Simulation summary

O vacancy decorated with 2 H atoms near the amorphous La2O3/amorphous SiO2 interface, 0.5 angstroms inside the La2O3 (amorphous) from interface 1 | HSE06 (remark: one site in one model; shallow levels aren't counted; the passivant doesn't stay bonded at the defect; includes a wider rearrangement of the stack; its depth differs with its charge) | equilibrium charge state for E_F = E_VBM of a-La2O3: 4 e | q(E_F = E_CBM), a-La2O3: 0.00 e